Computed values

MACE-MPA-0 (machine-learned potential) run on NaCa2TaO5 (Immm) finished: ΔH_f = -2.90 eV atom⁻¹
r2SCAN run on fluorite calcium difluoride, CaF2-type starting structure finished: Poisson's ratio ν_H in the Hill approximation = 0.288, v_L (polycrystal) = 6.862 km/s, shear sound speed (polycrystalline) = 3.746 km/s, elastic Debye temperature θ_D = 522.3 K [lab value: Poisson's ratio 0.29 (cubic, polycrystal, 293 K), longitudinal speed of sound 6.667 km/s (fluorite, 298 K, Hill average of single-crystal constants, pulse ultrasonic), transverse speed of sound 3.664 km/s (fluorite, 298 K, Hill average of single-crystal constants, pulse ultrasonic), Debye temperature 474 K (fluorite, calorimetric)]
HSEsol run on Rb2CdF4 (I4/mmm) finished: calculated lowest direct band-gap energy E_dir = 6.815 eV
rev-vdW-DF2 run on TaNbWSi6 (P2) (remark: doubtful: it includes the strain energy of another functional's geometry) finished: ΔH_f = -0.39 eV atom⁻¹
LDA run on MgZn3O4 (P-4m2) finished: mean atomic volume = 11.3 Å³ per atom
HSE06 run on Al2C (P6_3/mmc) finished: ΔH_f = -0.09 eV atom⁻¹
LDA run on PtAg (P6_3/mmc) finished: near-Fermi-level density of states (DOS, window half-width ≈ 0.2 eV) = 0.403 states/eV per atom, average electron speed at the Fermi level = 8.405 10⁵ m/s
r²SCAN+D3(BJ)-ATM run on In5As4Sb (Imm2) finished: ΔH_f = -0.33 eV atom⁻¹
PBEsol run on In2TeSe (P4mm) finished: elastic Debye temperature θ_D = 167.4 K
r2SCAN run on KClF2 (C2/m) finished: G_Hill = 5.23 GPa, Hill Young's modulus E_H = 14.08 GPa, Poisson's ratio ν_H in the Hill approximation = 0.347, v_L (polycrystal) = 3.179 km/s, shear sound speed (polycrystalline) = 1.539 km/s
PBEsol run on MgLiCuSnS4 (I-4), +3% biaxial strain parallel to (001) finished: wavenumber of the lowest-lying optical phonon at the Brillouin zone centre (negative if imaginary) = 81.41 cm^-1
HSE06 run on Pt4Te4SSe3 (Cm), on the lattice of Sn4Te4SSe3 finished: calculated E_gap = 0.00 eV